Li1 S3 V1 (Cm) | DFT (PBEsol) | formation enthalpy -0.77 eV/atom
CdZnGa6 (P4/mmm) | DFT (PBEsol) | formation enthalpy 0.05 eV/atom
B5PAsSb3 (R3m) | SevenNet-0 (machine-learned potential) | formation enthalpy 0.19 eV/atom
Ba1 Cd1 O2 (R-3m) | WC (remark: doubtful: it includes the strain energy of another functional's geometry) | formation enthalpy -1.73 eV/atom
Rb2TeO4 (I-42m) | r2SCAN+D3(BJ)-ATM | formation enthalpy -1.47 eV/atom
Ir1 Mn1 Nb1 Ru1 (F-43m) | DFT (LDA) (remark: doubtful: it includes the strain energy of another functional's geometry) | formation enthalpy -0.09 eV/atom
Ag1 Pt3 Ru2 (P4/mmm) | DFT (PBEsol) | formation enthalpy 0.05 eV/atom
Al3 Cd1 Ru2 (Cmmm) | DFT (r2SCAN) | formation enthalpy -0.44 eV/atom
Al2B2PAs3 (Cm) | MACE-MPA-0+D3(BJ) (machine-learned potential) | formation enthalpy -0.06 eV/atom
Hf1 S6 Zr2 (C2/m) | rVV10 | formation enthalpy -1.70 eV/atom
Pt5 Tl1 (Cmmm) | DFT (PBEsol) | formation enthalpy 0.00 eV/atom
InAuSb2 (Pmm2) | mBEEF (remark: doubtful: the cells may differ in a second way, such as a distortion that only some of them made, so their differences needn't come from the stated change) | formation enthalpy -0.04 eV/atom
SrGaSi (I41md) | PET-MAD-S 1.6 (machine-learned potential) | formation enthalpy -0.53 eV/atom
C1 N2 Nb2 Ti1 (P-3m1) | hybrid DFT (HSE06) | formation enthalpy -1.20 eV/atom
Cd2 S1 Se1 (P-4m2) | DFT (PBEsol) | formation enthalpy -0.60 eV/atom
La1 S2 Sc1 (R3m) | rSCAN | formation enthalpy -2.22 eV/atom